Simulation summary

[SCAN] ordered TiTe₀.₂₅S₀.₇₅ in P6̄m2, hexagonal, neutral S vacancy (site 1 of 2), supercell size: 32 atoms: average DOS within approximately ±0.4 eV of the Fermi level = 0.718 states/eV per atom
[PBEsol] C₂SiTa in R3m, rhombohedral, P-for-C substitution (next to 3 Si and 1 Ta), substitution level 1/14: average DOS within approximately ±0.4 eV of the Fermi level = 0.320 states/eV per atom
[PBE+D3(BJ)] NbSeTe in P6̄m2, hexagonal, As-for-Se substitution (site 1 of 2), substitution level 1/12 (remark: doubtful): average DOS within approximately ±0.4 eV of the Fermi level = 0.816 states/eV per atom
[r2SCAN] Ir₂NiSi₆ in C2/m, monoclinic, neutral Ni-on-Si antisite defect (next to 2 Ir, 2 Ni and 6 Si), supercell size: 36 atoms: average DOS within approximately ±0.4 eV of the Fermi level = 0.350 states/eV per atom
[PBE+D3(BJ)] NbS₃SeSn in P3m1, trigonal, Cl-for-S substitution (site 1 of 3), x_Cl = 16.7%: average DOS within approximately ±0.4 eV of the Fermi level = 0.384 states/eV per atom
[r²SCAN+SOC] Ga₄In₂P₃Sb₃ in Pmm2, orthorhombic: average DOS within approximately ±0.4 eV of the Fermi level = 0.028 states/eV per atom
[rVV10] C15 Rh₂Sr, neutral Sr vacancy, supercell size: 24 atoms: average DOS within approximately ±0.4 eV of the Fermi level = 1.306 states/eV per atom
[PBE] AlAsGaN in P3m1, trigonal: average DOS within approximately ±0.4 eV of the Fermi level = 0.088 states/eV per atom